DFT results

TiRhCuGa in F$\bar{4}$3m, #216, +1.2% (111) biaxial strain; GGA-PBEsol; density of states within about 0.2 eV of the Fermi level 0.811 states/eV per atom; mean Fermi velocity 2.785 10⁵ m/s; energy relative to the unstrained cell 3.760 meV/atom; mean in-plane stress, positive in tension 3.586 GPa
WGe$_5$C$_6$ in C222, #21; GGA-PBEsol; lowest optical phonon at the zone centre (negative if imaginary) 135.1 cm⁻¹
Ba2CN2Cl2 in C2/m; GGA-PBEsol (remark: without LO-TO splitting); highest zone-center phonon frequency 2018 cm⁻¹
Al$_8$P$_5$Sb$_3$ in Pm, #6; r²SCAN; volume 23.5 Å³ per atom